## InZn2AgSr (100) surface (Imm2, no. 44), 8.6 Å thick
optB86b-vdW results
DOS within ~0.2 eV of EF: 0.581 states/eV per atom

## NbTiZrSb (I4/mmm, no. 139)
r2SCAN results
K0: 127 GPa

## Ni3Cr3CaSr2P6 (F222, no. 22)
PBEsol results
enthalpy of formation: -0.82 eV atom⁻¹

## Zn8LaCa3 (P3, no. 143)
TM results
DOS within ~0.4 eV of EF: 0.503 states/eV per atom

## MgTe (R-3m, no. 166), As dopant on a Te site, 1 out of 14
rVV10 results
net μ_spin per cell: 0.926 μB
largest on-site spin moment: 0.264 μB

## SnFr2I4 (I4/mmm, no. 139)
TASK results
me*: 0.19 m₀

## ZnCo2ScGe2 (P-3m1, no. 164), Ni dopant on a Co site, 1 out of 12
r2SCAN-L results
remark: doubtful: it includes the strain energy of another functional's geometry
energy of substitution: -0.25 eV

## Pb3S2Se (Immm), (100) surface, 4.2 Å film
optPBE-vdW results
valence band maximum below the vacuum level: 4.94 eV

## AlIn4AgSe8 (P-42m, no. 111)
HSE06 results
theoretical maximum bandgap in the neighbourhood of the Fermi energy: 1.341 eV
theoretical HOMO-LUMO energy gap ΔEHL: 1.341 eV

## Mn4FeAl5 (P4/mmm)
r2SCAN results
DOS within ~0.2 eV of EF: 0.605 states/eV per atom
near-EF spin polarization: -47.86 %
largest on-site spin moment: 2.634 μB

## MgZrPtAg (F-43m)
HSE12s results
DOS within ~0.2 eV of EF: 0.579 states/eV per atom
Fermi-surface average of vF: 5.045 10⁵ m/s

## CuPtSrAs2 (P4/nmm, no. 129)
r2SCAN results
DOS within ~0.2 eV of EF: 0.244 states/eV per atom